Computed values

r²SCAN predicts that amorphous NbN with one niobium atom removed (site average) (remark: not checked against measurements; a learned potential made the glass; sites were chosen for an easy hop of the host's atom) has a barrier for a neighbouring Nb atom to hop in of 1.42 eV.